Calculated properties

[r2SCAN+rVV10] OH-covered SiO2 (101) surface (α-cristobalite model) with 4.9 (Si-O)3Si-OH groups per nm², etch step (*O)2(*S)SiF + H2O(g) → (*O)(*S)SiF(OH) + *OH (H2O breaking the Si-O back bond; S in place of one of the site's O neighbours), 1.63 nm² cell: q_Bader(Si, reacting atom) at the TS = 3.24 e, q_Bader(H, reacting atom) at the TS = 0.65 e
[r2SCAN+rVV10] amorphous Si3N4 with 4.3 NH2 and 4.3 NH per nm², reaction Hhfac → hfac* + H* (by O-H scission, opening one of the surface's Si-N bonds; Hhfac = hexafluoroacetylacetone (enol)), 1.16 nm² cell (remark: one patch of a glass that a learned potential made; the slab has a lower form): q_Bader of the reacting Si atom at the transition state = 3.19 e, q_Bader of the reacting N atom at the transition state = -1.62 e, q_Bader of the reacting H atom at the transition state = 0.41 e